DFT results

clean InN(0001)-(2×2) with In adatoms, reaction N2H4(g) → N2H3* + H* (dissociative adsorption; N2H3 goes to the In rest atom and H to the In adatom) at an adatom and the nearest rest atom (bare In and bare In), in-plane supercell area 1.30 nm² by r²SCAN+rVV10 (remark: its electronic state is in doubt) -> product-state bond length of the newly formed N–In bond 2.14 Å, product-state bond length of the newly formed H–In bond 2.11 Å